DFT results

Formula  Case  Functional  Remark  Change in E_ads with respect to the pristine surface (positive = less strongly bound) [eV]
SiHCl3 adsorbed on Si-terminated Mo3Si(110) precovered with 14.8 F per nm²  1.35 nm² cell  RPBE//rev-vdW-DF2  the same calculation in rev-vdW-DF2 missed its lab check on clean surfaces; the surface itself rearranges; the layer rearranges into a lower form than its reference; may include a further rebuilding of the surface; it binds differently on the clean surface  -0.03
OOH adsorbed on Ru(0001) precovered with 2.9 PF3 per nm²  1.02 nm² cell  RPBE//rev-vdW-DF2  the same calculation in rev-vdW-DF2 missed its lab check on clean surfaces; an adsorbed state may be short-lived; a bond is so stretched that an adsorbate may be little more than its pieces; includes a transfer of charge that depends on the cell, and is probably overstated  0.09
SiCl4 adsorbed on Ni/Si-terminated NiSi(111) precovered with 0.6 iPr-dad per nm²  1.54 nm² cell, iPr-dad: 1,4-diisopropyl-1,4-diazabutadiene  r²SCAN+rVV10//rev-vdW-DF2  the same calculation in rev-vdW-DF2 missed its lab check on clean surfaces; the clean surface's cell may differ in width  -0.08
1,3-cyclohexadiene on C6H6-precovered Mo(110), 1.7 C6H6 per nm²  1.75 nm² cell, chd: 1,3-cyclohexadiene  RPBE//rev-vdW-DF2  the same calculation in rev-vdW-DF2 missed its lab check on clean surfaces; the clean surface's cell may differ in width  0.42
HI adsorbed on Co/Si-terminated CoSi(100) precovered with 6.0 I per nm²  1.17 nm² cell  RPBE//rev-vdW-DF2  the same calculation in rev-vdW-DF2 missed its lab check on clean surfaces; it binds differently on the clean surface  0.36
CH2OH on EtCp-precovered Ir(211) (1.6 EtCp/nm²)  1.82 nm² of surface per periodic cell  r²SCAN+rVV10//rev-vdW-DF2  the same calculation in rev-vdW-DF2 missed its lab check on clean surfaces; an adsorbed state may be short-lived; the clean surface's cell may differ in width  0.24
AlH3(N(CH3)3) adsorbed on Al/Ni-terminated NiAl(110) precovered with 3.7 (Cp) per nm²  1.64 nm² of surface per periodic cell  RPBE//rev-vdW-DF2  the same calculation in rev-vdW-DF2 missed its lab check on clean surfaces; the layer rearranges into a higher form than its reference, and a lower one may exist; the clean surface's cell may differ in width  1.18